Computed values

When InFrS2 (space group C2/c) is calculated with r²SCAN+rVV10, the calculated band gap E_g is 2.74 eV. When CoY6O12 (space group R-3) is calculated with hybrid DFT (HSE06) (remark: doubtful: the run may have ended in a false, metastable or unconverged electronic or spin state), the calculated band gap E_g is 0.00 eV. When ordered RbLiTe0.5Se0.5 (space group Imma) (+2% uniaxial strain along [001], other dimensions held) is calculated with DFT (r2SCAN), the E_strained − E_unstrained is 1.055 meV atom⁻¹ and the longitudinal stress in uniaxial tension (+) or compression (−) is 0.546 GPa. When Pt2LaSrP2 (space group P-3m1) is calculated with DFT-PBEsol (remark: without LO-TO splitting), the highest optical phonon frequency at Γ is 303 cm^-1. We ran PBEsol+U on MnRb2Cl4Br2 (space group I4/mmm) and found that its atomic volume is 27.7 Å3/atom. We ran PET-OMAD-S (machine-learned potential) on Cu4CaP2 (space group R-3m) (+0.5% biaxial strain in the (0001) plane) and found that its lowest q = 0 optical phonon frequency ν_opt (minus sign if imaginary) is 88.78 cm^-1. We ran optB86b-vdW on Mo3TaSe7Te (space group P3m1) (at 1.5 GPa) and found that its electronic DOS in a window of about ±0.4 eV centered on the Fermi energy is 0.239 states/eV per atom. When ordered In0.5Ga0.5P0.75Sb0.25 (space group Cmm2) is calculated with DFT-PBEsol (remark: without LO-TO splitting), the highest optical phonon frequency at Γ is 320 cm^-1.